hybrid DFT (HSE06) gives the neutral Ti_Ir defect in TiIrCuAl6 in P4mm (36-atom cell, chemical potentials of the pure elements) (remark: doubtful: it includes the strain energy of another functional's geometry) an E_form of 3.39 eV.

hybrid DFT (HSE06) gives VIr3(0001) in P63/mmc (thickness t = 8.6 Å) a vacuum work function of 5.58 eV.

PET-OMAD-S (machine-learned potential) predicts that TiAl3N4(100) in I4/mmm (thickness t = 10.3 Å) has an E_surf of 1.34 J/m2.

DFT (r2SCAN) gives a neutral Cd vacancy (site 2 of 6) in Cd6SeTe5 in P3m1 (36-atom cell) (remark: doubtful: the moment doesn't fit the electron count, so bands are partly filled on this k-mesh) a theoretical maximum bandgap in the neighbourhood of the Fermi energy of 0.628 eV and a theoretical HOMO-LUMO gap of 0.000 eV.

DFT-PBEsol predicts that Cu2PSe4 in I-42m (remark: without LO-TO splitting) has a highest optical phonon frequency at Γ of 379 cm-1.

DFT-PBEsol gives the neutral V_Sb defect (next to 4 Ga) in ordered In0.2Ga0.8As0.4Sb0.6 in Cm (30-atom host supercell) an average nearest-neighbor outward relaxation at the defect site of -0.504 Å and a maximum host-atom displacement Δr_max of 0.732 Å.

HSEsol gives HfTaSi(001) in I4/mmm (thickness t = 7.2 Å) a theoretical electronic band gap of 0.00 eV.

hybrid DFT (HSE06) gives a neutral K vacancy in K2ZrTaO6 in Fm-3m (30-atom cell) a density of states N(E) averaged over approximately E_F ± 0.4 eV of 0.450 states/eV per atom.